At the rMS-RPBEl level, Ru<sub>2</sub>SrBaO<sub>6</sub> in P6<sub>3</sub>/mmc, No. 194 (pressurized to 4 GPa) shows a density of states within about 0.4 eV of the Fermi energy of 0.558 states/eV per atom.

At the PBEsol level, CuCo<sub>3</sub>Ti<sub>8</sub> in C222, No. 21 shows an atomic volume of 14.4 Å3/atom.

At the r2SCAN level, SnHgAg<sub>2</sub>STe<sub>3</sub> in Cm, No. 8 (under biaxial strain of -0.8% in the (010) plane) shows a total energy per atom referenced to zero strain of 0.811 meV atom⁻¹ and an avg. in-plane stress (+ = tension) of -0.500 GPa.

At the RS-DDH level, AuCa<sub>2</sub>O<sub>2</sub>Cl in R-3m, No. 166 (under biaxial strain of -2% in the (0001) plane) shows a calculated lowest direct bandgap of 4.696 eV.

According to PET-MAD-S 1.6 (machine-learned potential), AlPd<sub>2</sub>Y in P6<sub>3</sub>/mmc, No. 194 has an elastic modulus C<sub>44</sub> of 40.27 GPa, a Hill-averaged Poisson ratio of 0.330, a polycrystalline longitudinal elastic wave velocity v<sub>l</sub> of 4.643 km/s, a polycrystalline shear wave velocity of 2.342 km/s and a Debye temperature from elastic constants of 294.3 K.

According to PBEsol, Ga<sub>2</sub>Y<sub>2</sub>Sc<sub>3</sub>N<sub>7</sub> in R3m, No. 160 (at the lattice parameters of Sc<sub>3</sub>In<sub>2</sub>Ga<sub>2</sub>N<sub>7</sub>) (remark: doubtful: the gap is so narrow that the bands may be inverted) has a directional harmonic mean hole mass ⟨1/m<sub>h</sub>*⟩⁻¹ of 0.570 mₑ.

At the HSEsol level, In<sub>4</sub>Ag<sub>5</sub>Ni in C2/m, No. 12 (under biaxial strain of -1.2% in the (001) plane) shows an atomic volume of 19.7 Å3/atom.

At the r2SCAN level, RhPd in I41/amd shows an atomic volume of 14.3 Å3/atom.

At the HSE06 level, CuRuP in F-43m, No. 216 shows a calculated VBM–CBM gap of 0.00 eV.

Experiment gives unstrained CdSnAs2 (chalcopyrite, I-42d) a band gap of 0.26 eV. According to vdW-DF-C09, chalcopyrite CdSnAs2 in I-42d (+2% uniaxial strain along [100], other dimensions held) has a calculated VBM–CBM gap of 0.00 eV.

According to MS-PBEl, Cr<sub>2</sub>InLuO<sub>8</sub> in P-3m1, No. 164 has a formation enthalpy of -1.91 eV/atom.

At the HSE06 level, PdCaCl<sub>4</sub> in I4/mcm, No. 140 (at the lattice parameters of CaCuCl<sub>4</sub>) shows a ⟨d<sub>NN</sub>⟩ of 2.406 Å and a mean distance between the palladium site and the 4 closest atoms of 2.310 Å.

At the LDA level, CGeSi<sub>3</sub> in C2/m, No. 12 shows a density of states within about 0.2 eV of the Fermi energy of 0.101 states/eV per atom.

As measured, CaSO3 (phase not stated) has a formation enthalpy of -1156 kJ/mol, or -2.396 eV/atom (298 K). According to r2SCAN, CaSO<sub>3</sub> in P2<sub>1</sub>/c, No. 14 (remark: doubtful: it includes the strain energy of another functional's geometry) has a formation enthalpy of -2.36 eV/atom.

According to r2SCAN, Fe<sub>7</sub>Mn in Fm-3m, No. 225 has a formation enthalpy of 0.12 eV/atom.

According to PET-MAD-S 1.6 (machine-learned potential), CsRbCa2Bi2 in P4mm has a formation enthalpy of -0.92 eV/atom.

At the r²SCAN+rVV10 level, CrTe<sub>3</sub>Se<sub>8</sub> in P-3m1, No. 164 shows an atomic volume of 25.8 Å3/atom.

At the r2SCAN level, Au<sub>2</sub>UGe<sub>2</sub> in I4/mmm, No. 139 (remark: not the ground state; doubtful: the cells may be in different spin or electronic states, so their differences needn't come from the stated change) shows a density of states within about 0.2 eV of the Fermi energy of 0.799 states/eV per atom, a spin polarization around the Fermi energy of 69.52 % and a largest local magnetic moment (spin contribution) of 2.632 Bohr magnetons.

According to MACE-MPA-0 (machine-learned potential), Co<sub>3</sub>SrO<sub>4</sub> in P4/mmm, No. 123 has a lowest optical-branch frequency at the BZ center (negative for an imaginary mode) of -44.26 cm-1.

According to r²SCAN+rVV10, C<sub>3</sub>I<sub>3</sub>P<sub>3</sub> in R-3c, No. 167 (pressurized to 3 GPa) has a CBM effective mass of 0.54 mₑ.

According to Hartree-Fock, CeBr<sub>3</sub> in P6<sub>3</sub>/m, No. 176 has a largest local magnetic moment (spin contribution) of 0.988 Bohr magnetons.

At the r2SCAN level, Ti<sub>3</sub>C<sub>2</sub>As in P6<sub>3</sub>/mmc, No. 194 (under biaxial strain of -2% in the (10-10) plane) shows a calculated VBM–CBM gap of 0.00 eV.

According to SG4, ZrCaSiGeO<sub>7</sub> in P1, No. 1 (under biaxial strain of -2.4% in the (001) plane) has a calculated VBM–CBM gap of 4.63 eV.

According to HSE06, Ga<sub>2</sub>AlIn<sub>2</sub>P<sub>4</sub>As in Cm, No. 8 (uniaxial [100] strain of -2.4%) has an atomic volume of 22.5 Å3/atom.